With r²SCAN, we obtain for beta-Rb₂C₂O₄ a m*_h,b of 3.1 m_0, a hole mass along the a-axis of 10 m_0 and a hole eff. mass (c direction) of 15 m_0.

With HSE06, we obtain for Ba₂NiP₂ (C2/m) a theoretical band gap of 0.00 eV.

With r²SCAN, we obtain for La₂Pd₃P₄ (P-4m2) a per-atom electron population of the occupied La(5d) states of 2.1, an occupied La 5d band centre relative to E_F of -3.25 eV, a per-atom electron population of the occupied La(4f) states of 0.2, an occupied La 4f band centre relative to E_F of -2.06 eV, a per-atom electron population of the occupied Pd(4d) states of 9.2 and an occupied Pd 4d band centre relative to E_F of -3.62 eV.

With r²SCAN, we obtain for TiAg₃Zn₄ (P4/mmm) an avg. Bader charge (Ti) of 1.04 e, an avg. Bader charge (Ag) of -0.27 e and an avg. Bader charge (Zn) of -0.06 e.